Ge2Pd7Te (I4/mmm) | r2SCAN | average Bader charge of Pd -0.18 e | average Bader charge of Ge 0.53 e | average Bader charge of Te 0.18 e
Fr6O5Zn2 (Cm) | r²SCAN+rVV10 | average Bader charge of Fr 0.79 e | average Bader charge of Zn 1.07 e | average Bader charge of O -1.37 e
LaAgSn2 (P4/nmm) | r2SCAN | average Bader charge of La 1.42 e | average Bader charge of Ag -0.47 e | average Bader charge of Sn -0.47 e
Co2MgY2 (P4/mbm) | r2SCAN | average Bader charge of Y 1.44 e | average Bader charge of Mg 0.84 e | average Bader charge of Co -1.86 e
CaGe3Pt2 (C2/m) | r2SCAN | average Bader charge of Ca 1.45 e | average Bader charge of Pt -1.09 e | average Bader charge of Ge 0.24 e
AgMg3Sn2 (P4/mmm) | r2SCAN | average Bader charge of Mg 1.49 e | average Bader charge of Ag -1.79 e | average Bader charge of Sn -1.35 e
AlV3W (P-1) | r2SCAN | average Bader charge of V 0.33 e | average Bader charge of W -0.96 e | average Bader charge of Al -0.03 e
La2Co3Ga (Fmmm) | r2SCAN | average Bader charge of La 1.39 e | average Bader charge of Co -0.72 e | average Bader charge of Ga -0.62 e
As2CaIr2 (P3_221) | r2SCAN | average Bader charge of Ca 1.48 e | average Bader charge of Ir -0.62 e | average Bader charge of As -0.12 e
Ti2MoCo (P4/mmm) | r2SCAN | average Bader charge of Ti 1.19 e | average Bader charge of Mo -1.11 e | average Bader charge of Co -1.27 e
Nb2O7Ti (P1) | r2SCAN | average Bader charge of Ti 2.36 e | average Bader charge of Nb 2.89 e | average Bader charge of O -1.16 e
Ag2Mg2Zn3 (C2/m) | r2SCAN | average Bader charge of Mg 1.55 e | average Bader charge of Ag -1.11 e | average Bader charge of Zn -0.30 e
Ag15AuIn4 (P4/mmm) | r2SCAN | average Bader charge of Ag -0.09 e | average Bader charge of Au -0.38 e | average Bader charge of In 0.44 e
Sn5AsSe4 (I4/m) | r²SCAN+rVV10 | average Bader charge of Sn 0.88 e | average Bader charge of As -0.84 e | average Bader charge of Se -0.89 e
BiCoSn4 (C2/c) | r2SCAN | average Bader charge of Co -0.49 e | average Bader charge of Sn 0.12 e | average Bader charge of Bi 0.00 e
Y5CoZn4 (P4/mmm) | r2SCAN | average Bader charge of Y 1.47 e | average Bader charge of Co -1.59 e | average Bader charge of Zn -1.44 e
CdCl6K2Sn (R3) | r²SCAN+rVV10 | average Bader charge of K 0.88 e | average Bader charge of Cd 1.22 e | average Bader charge of Sn 1.36 e | average Bader charge of Cl -0.72 e
BHf5N4 (I4/m) | r2SCAN | average Bader charge of Hf 2.01 e | average Bader charge of B -2.18 e | average Bader charge of N -1.96 e
F6HPt (C2/m) | r²SCAN+rVV10 | average Bader charge of Pt 2.31 e | average Bader charge of H 0.75 e | average Bader charge of F -0.51 e
I3O9Tl2 (P-1) | r2SCAN | average Bader charge of Tl 1.07 e | average Bader charge of I 2.69 e | average Bader charge of O -1.14 e
AgFeZn4 (P4/mmm) | r2SCAN | average Bader charge of Fe 0.16 e | average Bader charge of Ag -0.20 e | average Bader charge of Zn 0.01 e
Ga2GeMg8 (C2/m) | r2SCAN | average Bader charge of Mg 1.30 e | average Bader charge of Ga -3.60 e | average Bader charge of Ge -3.21 e
S4Y5 (R-3m) | r2SCAN | average Bader charge of Y 1.39 e | average Bader charge of S -1.74 e
MgMnPd6 (P4/mmm) | r2SCAN | average Bader charge of Mg 1.62 e | average Bader charge of Mn 0.98 e | average Bader charge of Pd -0.43 e